Simulation summary

Task: estimate the WC result for TiNbO4 (I-4m2).
Answer: net magnetic moment μ 0.11 μ_B/atom

Q: What does DFT (r2SCAN) give for the (110) facet of RuFe2Ni (P4/mmm) (8.4 Å film)?
A: The net magnetic moment μ is 2.07 μ_B/atom.

Q: What does DFT (r2SCAN) give for a (010) film of Fe3Co (about 8 Å thick ({110} on the underlying cubic axes), with Pd for the outermost Co)?
A: The net magnetic moment μ is 2.40 μ_B/atom.

Task: estimate the DFT-PBEsol result for the (110) facet of CoNiSi2 (Pmm2) (6.5 Å film).
Answer: net magnetic moment μ 0.00 μ_B/atom

Task: estimate the DFT-PBEsol result for Cr5NbC6 (Pmmm) (remark: doubtful).
Answer: net magnetic moment μ 0.40 μ_B/atom

Q: What does DFT-PBE give for the (0001) facet of hcp Co (15.9 Å film)?
A: The net magnetic moment μ is 1.61 μ_B/atom.

Q: What does DFT (r2SCAN) give for the (100) facet of O'3-NaNiO2 (7.5 Å film)?
A: The net magnetic moment μ is 0.25 μ_B/atom.

Task: estimate the DFT-PBEsol result for a sheet of CrBr3 (R-3) (2 layers).
Answer: net magnetic moment μ 0.75 μ_B/atom

Task: estimate the optB88-vdW result for PdCoNi (P3m1).
Answer: net magnetic moment μ 0.90 μ_B/atom

Q: What does DFT-PBEsol give for the (010) facet of BaCuF4 (Cmc21) (14.3 Å film)?
A: The net magnetic moment μ is 0.17 μ_B/atom.

Task: estimate the DFT-PBEsol result for a (001) film of MgMnGe (about 13 Å thick).
Answer: net magnetic moment μ 0.64 μ_B/atom

Task: estimate the DFT (LDA) result for MgNiO2 (R-3m).
Answer: net magnetic moment μ 0.50 μ_B/atom

Q: What does DFT (LDA) give for the (110) surface of MnNi2Al (Fm-3m) (8.1 Å film)?
A: The net magnetic moment μ is 0.99 μ_B/atom.

Q: What does DFT (LDA) give for CoPd (R-3m)?
A: The net magnetic moment μ is 1.08 μ_B/atom.
Measurements on CoPd (Fm-3m) find a saturation moment per atom of 1.16 μB (extrapolated to 0 K and infinite field, magnetic induction).

Q: What does DFT-PBEsol give for the (001) facet of CoFe (Imma) (7.9 Å film)?
A: The net magnetic moment μ is 2.21 μ_B/atom.

Q: What does DFT-PBE give for Ru2CoSn (Fm-3m)?
A: The net magnetic moment μ is 0.75 μ_B/atom.